{"compound": "SbGaS3", "space_group": "R3c", "system": "at 0.5 GPa", "method": "PET-OMAD-S (machine-learned potential)", "elastic stiffness constant C11 [GPa]": 87.28, "elastic stiffness constant C12 [GPa]": 71.14, "elastic stiffness constant C13 [GPa]": 29.48, "elastic stiffness constant C33 [GPa]": 68.97, "elastic stiffness constant C44 [GPa]": 8.27}
{"compound": "Co1 Fe2 Ni1", "space_group": "P4/mmm, tetragonal", "method": "PET-OMat-S (machine-learned potential)", "elastic stiffness constant C11 [GPa]": 130.2, "elastic stiffness constant C12 [GPa]": 151.7, "elastic stiffness constant C13 [GPa]": 102.5, "elastic stiffness constant C33 [GPa]": 218.8, "elastic stiffness constant C44 [GPa]": 101.0}
{"compound": "Pb1 Se1", "space_group": "F-43m, cubic", "method": "DFT (LDA)", "remark": "doubtful: the cell is unstable against strain in DFT", "elastic stiffness constant C11 [GPa]": 38.87, "elastic stiffness constant C12 [GPa]": 37.65, "elastic stiffness constant C44 [GPa]": -9.46}
{"compound": "Ca1 Si2", "space_group": "P6/mmm, hexagonal", "system": "cell parameters taken from BaSi2", "method": "PET-OMAD-S (machine-learned potential)", "elastic stiffness constant C11 [GPa]": 15.57, "elastic stiffness constant C12 [GPa]": 93.43, "elastic stiffness constant C13 [GPa]": -0.09, "elastic stiffness constant C33 [GPa]": 27.11, "elastic stiffness constant C44 [GPa]": 3.29}
{"compound": "KMg7", "space_group": "P-6m2", "method": "PET-OMat-S (machine-learned potential)", "elastic stiffness constant C11 [GPa]": 19.99, "elastic stiffness constant C12 [GPa]": 30.59, "elastic stiffness constant C13 [GPa]": 13.69, "elastic stiffness constant C33 [GPa]": 47.93, "elastic stiffness constant C44 [GPa]": 10.10}
{"compound": "O2 Ti1", "space_group": "Fm-3m, cubic", "system": "cell parameters taken from ZrO2", "method": "SevenNet-0 (machine-learned potential)", "elastic stiffness constant C11 [GPa]": 357.5, "elastic stiffness constant C12 [GPa]": -2.04, "elastic stiffness constant C44 [GPa]": -0.59}
{"compound": "InBAlN3", "space_group": "P3m1", "method": "PET-MAD-S 1.6 (machine-learned potential)", "elastic stiffness constant C11 [GPa]": -66.94, "elastic stiffness constant C12 [GPa]": 469.5, "elastic stiffness constant C13 [GPa]": 120.9, "elastic stiffness constant C33 [GPa]": 499.4, "elastic stiffness constant C44 [GPa]": 49.70}
{"compound": "L12 Fe3Ga", "method": "CHGNet 0.3.0 (machine-learned potential)", "elastic stiffness constant C11 [GPa]": 87.36, "elastic stiffness constant C12 [GPa]": 91.76, "elastic stiffness constant C44 [GPa]": 37.06}
{"compound": "Ag1 B2 C2 Na1", "space_group": "P-3m1, trigonal", "method": "PET-OMat-S (machine-learned potential)", "elastic stiffness constant C11 [GPa]": 479.4, "elastic stiffness constant C12 [GPa]": 100.6, "elastic stiffness constant C13 [GPa]": 49.66, "elastic stiffness constant C33 [GPa]": 185.6, "elastic stiffness constant C44 [GPa]": -77.43}
{"compound": "bcc Ti", "method": "PBE+D3(BJ)-ATM+SOC", "remark": "doubtful: the cell is unstable against strain in DFT", "elastic stiffness constant C11 [GPa]": 102.9, "elastic stiffness constant C12 [GPa]": 120.8, "elastic stiffness constant C44 [GPa]": 42.98}
{"compound": "Ag1 Au2 Bi1", "space_group": "P-6m2, hexagonal", "method": "PET-OMat-S (machine-learned potential)", "elastic stiffness constant C11 [GPa]": 64.60, "elastic stiffness constant C12 [GPa]": 76.69, "elastic stiffness constant C13 [GPa]": 67.95, "elastic stiffness constant C33 [GPa]": 120.3, "elastic stiffness constant C44 [GPa]": 19.37}
{"compound": "C1 N2 Nb2 W1", "space_group": "I4mm, tetragonal", "method": "SevenNet-l3i5 (machine-learned potential)", "elastic stiffness constant C11 [GPa]": 382.5, "elastic stiffness constant C12 [GPa]": 320.9, "elastic stiffness constant C13 [GPa]": 170.4, "elastic stiffness constant C33 [GPa]": 361.6, "elastic stiffness constant C44 [GPa]": -69.68}
{"compound": "bct Sn", "space_group": "I4/mmm, tetragonal", "method": "SevenNet-0 (machine-learned potential)", "elastic stiffness constant C11 [GPa]": 46.29, "elastic stiffness constant C12 [GPa]": 50.71, "elastic stiffness constant C13 [GPa]": 45.80, "elastic stiffness constant C33 [GPa]": 55.46, "elastic stiffness constant C44 [GPa]": 2.86}
{"compound": "ordered Sn0.5Ge0.5S", "space_group": "P4/nmm, tetragonal", "method": "DFT (LDA)", "elastic stiffness constant C11 [GPa]": 8.73, "elastic stiffness constant C12 [GPa]": 69.24, "elastic stiffness constant C13 [GPa]": 17.22, "elastic stiffness constant C33 [GPa]": 35.58, "elastic stiffness constant C44 [GPa]": 2.81}
{"compound": "O4 Sn1 Zr1", "space_group": "P-4m2, tetragonal", "method": "DFT (PBE)", "remark": "doubtful: the cell is unstable against strain in DFT", "elastic stiffness constant C11 [GPa]": 270.7, "elastic stiffness constant C12 [GPa]": 226.4, "elastic stiffness constant C13 [GPa]": 61.82, "elastic stiffness constant C33 [GPa]": 210.7, "elastic stiffness constant C44 [GPa]": -197.9}
{"compound": "Pt1 Ru7", "space_group": "Im-3m, cubic", "method": "PET-OMat-S (machine-learned potential)", "elastic stiffness constant C11 [GPa]": 5.72, "elastic stiffness constant C12 [GPa]": 353.4, "elastic stiffness constant C44 [GPa]": 150.0}